Simulation summary

Pd5Al3 in Pbam, Au substituting for Pd (next to 5 Al and 7 Pd), 1 in 20 / PET-OMat-S (machine-learned potential) / energy of substitution: 0.70 eV
vanadium selenide V5Se4 in I4/m, no. 87, Li on the vanadium site (12-fold site), 1 in 15 / DFT-PBEsol / energy of substitution: 0.85 eV
rocksalt TiC in Fm-3m, no. 225, Si on the C site, 1 in 27 / DFT-PBEsol / energy of substitution: 3.04 eV
SrFe2NAs in Cmcm, no. 63, P on the As site, 1 in 6 / DFT-PBEsol (remark: doubtful: the cells may be in different spin or electronic states, so their differences needn't come from the stated change) / energy of substitution: -0.83 eV
MoRu4Al3 intermetallic in I4/mmm, no. 139, Ag on the Ru site, 1 in 16 / DFT (r2SCAN) (remark: doubtful) / energy of substitution: 1.49 eV
HfZr5TiN7 in Cm, B substituting for N (site 6 of 7), 1 in 21 / MACE-MPA-0 (machine-learned potential) / energy of substitution: 1.65 eV
Hf4SeS in P-6m2, Zr substituting for Hf (3-fold site), 1 in 16 / hybrid DFT (HSE06) / energy of substitution: -0.12 eV
tungsten oxide WO3 in P6_3/mcm, no. 193, N on the O site (next to 1 W), 1 in 18 / SCAN+rVV10 (remark: doubtful: it includes the strain energy of another functional's geometry) / energy of substitution: 4.85 eV
cubic antiperovskite Ba3SnO, Ge on the Sn site, 1 in 7 / DFT (r2SCAN) / energy of substitution: 0.74 eV
rhombohedral Al4C3, S on the C site (6-fold site), 1 in 21 / rev-vdW-DF2 (remark: doubtful: it includes the strain energy of another functional's geometry) / energy of substitution: 1.19 eV
TiMo3Al12 in Cm, W substituting for Mo (site 1 of 3), 1 in 6 / OFR2 (remark: doubtful: it includes the strain energy of another functional's geometry) / energy of substitution: 0.56 eV
T′-La2CuO4 in I4/mmm, Se substituting for O (4-fold site), 1 in 20 / DFT (LDA) (remark: doubtful: it includes the strain energy of another functional's geometry) / energy of substitution: 5.88 eV
cubic Y2O3 in Ia-3, no. 206, Ba on the Y site (site 1 of 2), 1 in 16 / vdW-DF-cx (remark: doubtful: it includes the strain energy of another functional's geometry) / energy of substitution: 5.08 eV
niobium gallium fluoride NbGaF6 in P312, no. 149, Mo on the Nb site, 1 in 6 / DFT-PBEsol / energy of substitution: 4.03 eV
Au7Al3 in P63mc, Hg substituting for Al, 1 in 12 / r²SCAN+SOC (remark: doubtful: it includes the strain energy of another functional's geometry) / energy of substitution: 1.23 eV
magnesium vanadium oxide MgV2O6 in C2/m, no. 12, Br on the O site (2-fold site), 1 in 36 / DFT-PBEsol (remark: doubtful: this method may have relaxed the cell to another structure than the given one) / energy of substitution: 2.52 eV
Hf3Co4Ge4 in C2/m, W substituting for Hf (6-fold site), 1 in 9 / SG4 (remark: doubtful: it includes the strain energy of another functional's geometry) / energy of substitution: 2.73 eV
Ti2Pt2Pd intermetallic in P4/mbm, no. 127, Ir on the Pt site, 1 in 12 / hybrid DFT (HSE06) / energy of substitution: 0.12 eV
hafnium cobalt silicide HfCoSi in Pnma, no. 62, Bi on the Co site, 1 in 8 / r²SCAN+rVV10 / energy of substitution: 4.26 eV
HfFe5 in F-43m, Al substituting for Fe (16-fold site), 1 in 20 / DFT (r2SCAN) / energy of substitution: -0.41 eV
BaPd4Bi2 intermetallic in P4_2/mnm, no. 136, Pb on the Bi site, 1 in 8 / hybrid DFT (HSE06) / energy of substitution: 0.27 eV
α-NiMoO4 in C2/m, no. 12, Ta on the Ni site (site 1 of 2), 1 in 4 / r²SCAN+rVV10 (remark: doubtful) / energy of substitution: -2.88 eV
scandium indium aluminum nitride ScIn2Al3N6 in Cm, no. 8, Ge on the Al site (site 2 of 3), 1 in 9 / hybrid DFT (HSE06) (remark: doubtful: it includes the strain energy of another functional's geometry) / energy of substitution: 3.90 eV
TaSn3S4Se4 in Pm, no. 6, Te on the Se site (site 1 of 3), 1 in 8 / optB88-vdW (remark: doubtful: it includes the strain energy of another functional's geometry) / energy of substitution: 0.40 eV
rubidium potassium niobium oxide Rb2KNbO4 in I-42m, no. 121, Ca on the K site, 1 in 4 / DFT-PBEsol / energy of substitution: 0.06 eV
β-ZrSi in Cmcm, Ti substituting for Zr, 1 in 12 / r²SCAN+SOC / energy of substitution: 0.62 eV
zirconium nickel silicide Zr2Ni2Si3 in P2_1/m, no. 11, Hf on the Zr site (9-fold site), 1 in 8 / DFT (LDA) (remark: doubtful: it includes the strain energy of another functional's geometry) / energy of substitution: 0.40 eV
BeZnI4 in C2, Te substituting for I, 1 in 24 / r²SCAN+D3(BJ) / energy of substitution: 1.84 eV
Mg2SiO4 in P-3m1, no. 164, Co on the Si site, 1 in 6 / r²SCAN+rVV10 (remark: doubtful: it includes the strain energy of another functional's geometry) / energy of substitution: 6.94 eV
stannite Cu2CdSiTe4, Sc on the Cd site, 1 in 4 / DFT (r2SCAN) / energy of substitution: -0.79 eV
ordered W0.5Mo0.5STe, Cl on the S site (next to 1 Mo and 2 W) in a sheet, 1 in 12 / PET-OMat-S+D3(BJ) (machine-learned potential) / energy of substitution: 0.52 eV
Ca3Pd2Au7 intermetallic in C2/m, no. 12, Zr on the Ca site (20-fold site), 1 in 9 / DFT (r2SCAN) / energy of substitution: 1.93 eV